Calculated properties

YHfZr2N (P4/mmm), on the lattice of ScHfZr2N / optB88-vdW / DOS near EF (about ±0.2 eV) 0.948 states/eV per atom